Computed values

Formula	Space group	System	observed	Method	Remark	Result
PtSeTe	P3m1	Pt_Se^{×}, 27 atoms per supercell	-	DFT (PBE)	-	near-Fermi-level density of states (DOS, window half-width ≈ 0.4 eV) 0.295 states/eV per atom
zinc-blende CdTe	F-43m	(110) surface, 6.9 Å film	-	DFT (PBE)	doubtful: it includes the strain energy of another functional's geometry	surface energy 0.29 J m-2
ordered ZrMo0.5W0.5O5	Cm	N_O (site 7 of 8), doped with 5% nitrogen	-	HSE06@PBE	-	computed max. energy gap near EF 1.803 eV; computed electronic gap between occupied and empty levels 1.803 eV; net spin magnetic moment per cell 1 Bohr magnetons; largest local magnetic moment (spin contribution) 0.220 Bohr magnetons
ordered Ta0.75Nb0.25S2	-	2D sheet	-	DFT-LDA	-	E_vac − EF 6.25 eV
ordered PbS0.6Se0.2Te0.2(11-20) slab	R3m	8.6 Å thick film	-	HSEsol	-	ionization potential (IP) 5.01 eV
ordered AgGa0.5Al0.5O2	P-3m1	Si_Ga, 1-in-4 replacement	-	DFT (PBE)	doubtful: it includes the strain energy of another functional's geometry	substitution energy E_sub -1.37 eV
ordered Al0.5Ga0.5F3	R-3	-	-	GW (G0W0 from PBEsol)	-	computed bandgap 10.21 eV
hexagonal WSi2	P6222	(0001) surface, 6.6 Å film	-	DFT (PBEsol)	-	surface energy 2.26 J m-2
Au3Pt3Mo2	P4mm	-	-	rev-vdW-DF2	doubtful: it includes the strain energy of another functional's geometry	heat of formation 0.20 eV per atom
BaB6	Pm-3m	Cs_Ba, 1-in-4 replacement	-	WC	doubtful: the moment doesn't fit the electron count, so bands are partly filled on this k-mesh	net spin magnetic moment per cell 0.555 Bohr magnetons; largest local magnetic moment (spin contribution) 0.024 Bohr magnetons
BiSnCuAu(11-20) slab	P3m1	4.4 Å thick film	-	r2SCAN meta-GGA	doubtful	near-Fermi-level density of states (DOS, window half-width ≈ 0.2 eV) 0.439 states/eV per atom
CdZnSe2	P3m1	(11-20) surface, 8.3 Å film	-	HSE06@PBE	-	CBM depth below vacuum 3.78 eV
HfGeSi2N4O2	P1	-	-	DFT-LDA	-	computed bandgap 3.54 eV
Li2FeNiO4	I-4m2	(100) surface, 5.9 Å film	-	PET-OMat-S (machine-learned potential)	-	surface energy 0.65 J m-2
Au(111) slab	-	9.6 Å thick film	-	DFT (PBE)	-	nearest-neighbor distance averaged over all atoms 2.944 Å; film thickness measured between the outermost atomic centers 7.223 Å; shortest interatomic distance 2.935 Å
ordered Al0.75Ga0.25As	P-43m	Ga_i^{×}, 32 atoms per supercell	undoped Al0.75Ga0.25As (alloy, F-43m): band gap 2.0 eV (300 K, indirect, Schottky barrier photoresponse)	PBEsol+D3	doubtful	computed max. energy gap near EF 0.737 eV